Relaxed structures from a DFT study of the reaction Al(CH3)2Cl* → Al(CH3)Cl* + CH3* on Al/Ir-terminated IrAl(110) precovered with 9.8 F per nm²

They can include metastable forms and reference structures, such as a clean host or a free molecule. Learned potentials proposed many of the starting structures, and made any amorphous part.

A slab (Al32F10Ir32), relaxed in rev-vdW-DF2 with the first 32 atoms held:
74
Lattice="10.4141 0 0 -3.4714 9.8185 0 0 0 25" pbc="T T F"
Ir 0.868 1.227 6
Al 3.471 1.227 6
Ir 6.075 1.227 6
Al 8.678 1.227 6
Al 0 3.682 6
Ir 2.603 3.682 6
Al 5.207 3.682 6
Ir 7.81 3.682 6
Ir -0.868 6.136 6
Al 1.736 6.136 6
Ir 4.339 6.136 6
Al 6.943 6.136 6
Al -1.736 8.591 6
Ir 0.868 8.591 6
Al 3.471 8.591 6
Ir 6.075 8.591 6
Al 0 0 8.126
Ir 2.603 0 8.126
Al 5.207 0 8.126
Ir 7.81 0 8.126
Ir -0.868 2.455 8.126
Al 1.736 2.455 8.126
Ir 4.339 2.455 8.126
Al 6.943 2.455 8.126
Al -1.736 4.909 8.126
Ir 0.868 4.909 8.126
Al 3.471 4.909 8.126
Ir 6.075 4.909 8.126
Ir -2.603 7.364 8.126
Al 0 7.364 8.126
Ir 2.603 7.364 8.126
Al 5.207 7.364 8.126
Ir 2.611 3.691 10.148
Ir 0.829 1.226 10.209
Al 3.437 1.206 10.244
Al 8.663 1.239 10.226
Ir 6.021 1.264 10.238
Al 0.015 3.665 10.247
Al 5.204 3.704 10.241
Ir 7.803 3.688 10.196
Ir -0.847 6.119 10.209
Al 6.934 6.132 10.247
Ir 4.349 6.156 10.222
Al -1.705 8.578 10.187
Ir 0.87 8.581 10.224
Al 3.468 8.598 10.178
Ir 6.068 8.599 10.241
Al 1.725 6.113 10.312
Ir 7.608 0.1 12.142
Ir 2.365 0.059 12.172
Ir 4.064 2.606 12.16
Ir 9.336 2.588 12.206
Ir 5.977 4.949 12.218
Ir -2.636 7.483 12.152
Ir 2.536 7.473 12.2
Ir 1.072 4.649 12.29
Al -1.65 5.03 12.415
Al 10.266 0.069 12.613
Al 5.27 7.362 12.603
Al 1.486 9.76 12.673
Al 6.723 2.384 12.815
Al 3.543 5.015 13.238
Al 1.69 2.289 13.34
F -1.117 6.426 13.741
Al 0.633 7.035 13.768
F 5.63 8.905 13.763
F 5.398 1.291 13.867
F -0.015 1.413 13.905
F 4.043 6.862 13.892
F 6.753 3.64 14.037
F 0.242 8.84 13.956
F 3.716 4.45 14.798
F 2.247 2.112 14.903
F 1.128 6.511 15.264
